First-principles data

LAK predicts that VPt3 in Pm-3m (+2% uniaxial strain along [111], other dimensions held) has a density of states within about 0.2 eV of the Fermi level of 0.825 states/eV per atom, a spin polarisation near the Fermi level of 41.69 %, a largest spin moment on one atom of 1.769 μB, an energy relative to the unstrained cell of 6.242 meV/atom and a uniaxial stress, positive in tension of 6.681 GPa. When unstrained VPt3 (phase not stated) is measured, the ordered moment is 1 μB (for V, 1.7 K, atomically ordered).